Task: estimate the B3LYP-D4/C-PCM result for the second transition state for Si–O bond cleavage in SiF3-OSiH3 (SiO2 cluster model) by HF in aqueous solution (2 further explicit waters, etchant at 1 mol/L, associative path; at this point: Si-O forms and H transfer).
Answer: length of the Si–O bond to the leaving group 1.746 Å, magnitude of the imaginary frequency ν‡ 76 cm⁻¹, Si···O distance for the bond being formed 2.503 Å and angle between the incoming and leaving groups at the reaction center 81 degrees

Q: What does B3LYP-D4/C-PCM give for the first-formed intermediate in the aqueous reaction of H3PO4 with the SiO2 model cluster Si(OSiH3)(OH)2-OSiH3 that cleaves the silicon–oxygen bond (2 further explicit waters, etchant at 1 mol/L, associative path; at this point: adduct)?
A: The length of the Si–O bond to the leaving group is 1.714 Å.

Q: What does B3LYP-D4/C-PCM give for the second intermediate in the aqueous cleavage of the Si-O bond of Si(NH2)2(OH)-OSiH3 (a cluster model of silicon oxynitride) by water (helped by NH3) (3 further explicit waters, etchant at 1 mol/L, associative path; at this point: adduct)?
A: The length of the Si–O bond to the leaving group is 1.670 Å.

Q: What does B3LYP-D4/C-PCM give for the aqueous-phase intermediate in acid hydrolysis of the Si-O bond of cluster SiH2(GeH3)-OH (SiGe model) with H3O⁺ (3 further explicit waters, etchant at 1 mol/L, associative path; at this point: adduct)?
A: The length of the Si–O bond to the leaving group is 1.796 Å.

Task: estimate the ωB97X-D3(BJ) result for the transition state of the gas-phase ligand exchange Co(acac)2 + SiCl4 → Co(acac)Cl + SiCl3OC(CH3)(CHC(CH3)(O)) (quartet path, step 2 of 2; acac: acetylacetonate).
Answer: d(Si–O) for the bond formed by the reaction 1.67 Å and MBO(Si–O) for the bond formed during the reaction 1.00

Task: estimate the B3LYP-D4/C-PCM result for the first transition state for Si-O bond cleavage by HF with H3O⁺ in the SiGe cluster model SiH2(GeH3)-OH in water (3 further explicit waters, etchant at 1 mol/L, its parts already together, associative path; at this point: Si-F forms and 3 H transfers).
Answer: length of the Si–O bond to the leaving group 1.774 Å, magnitude of the imaginary frequency ν‡ 245 cm⁻¹, Si···F distance for the bond being formed 2.207 Å and angle between the incoming and leaving groups at the reaction center 175 degrees

Q: What does B3LYP-D4/C-PCM give for the third activated complex of the reaction in which HF splits the silicon–oxygen bond of Si(OH)2F-OSi(OH)3 (a cluster mimicking SiO2) in aqueous solution (6 further explicit waters, etchant at 1 mol/L, associative path; at this point: Si-O breaks)?
A: The length of the Si–O bond to the leaving group is 2.207 Å and the magnitude of the imaginary frequency ν‡ is 121 cm⁻¹.

Q: What does B3LYP-D4/C-PCM give for the third activated complex of the reaction in which H3PO4 splits the silicon–oxygen bond of Si(OH)2F-OSiH3 (a cluster mimicking SiO2) in aqueous solution (2 further explicit waters, etchant at 1 mol/L, associative path; at this point: Si-O breaks)?
A: The length of the Si–O bond to the leaving group is 2.150 Å and the magnitude of the imaginary frequency ν‡ is 72 cm⁻¹.

Task: estimate the B3LYP-D4/C-PCM result for the first intermediate in the aqueous cleavage of the Si-O bond of Si(NH2)3-OSiH3 (a cluster model of silicon oxynitride) by F⁻ with NH4⁺ (3 further explicit waters, etchant at 1 mol/L, its parts already together, associative path; at this point: adduct).
Answer: length of the Si–O bond to the leaving group 1.759 Å

Q: What does ωB97X-D3(BJ) give for the transition state of the gas-phase ligand exchange Si(OCH3)4 + SiH3N(CH3)2 → Si(N(CH3)2)(OCH3)3 + SiH3OCH3 (singlet path, step 1 of 2)?
A: The d(Si–O) for the bond broken by the reaction is 1.76 Å, the MBO of the Si–O bond that breaks in the reaction is 0.79, the d(Si–N) for the bond broken by the reaction is 1.84 Å, the MBO of the Si–N bond that breaks in the reaction is 0.78, the d(Si–N) for the bond formed by the reaction is 1.98 Å and the MBO(Si–N) for the bond formed during the reaction is 0.71.

Q: What does B3LYP-D4/C-PCM give for the second intermediate (Int2) for HF2⁻ attack on Si(OSiH3)F2-OSiH3 (a cluster representing SiO2) leading to Si–O bond rupture in water (6 further explicit waters, etchant at 1 mol/L, associative path; at this point: adduct)?
A: The length of the Si–O bond to the leaving group is 1.769 Å.

Task: estimate the ωB97X-D3(BJ) result for the gas-phase TaH(CH3O)4 + SiH4 ligand-exchange product complex before dissociation into TaH2(CH3O)3 and SiH3OCH3 (2S+1 = 1).
Answer: d(Si–O) for the bond formed by the reaction 1.69 Å and MBO(Si–O) for the bond formed during the reaction 0.89